Calculated properties

## Tl3AsS3 (R3m)
G0W0 with spin-orbit coupling results
calculated energy band gap: 1.76 eV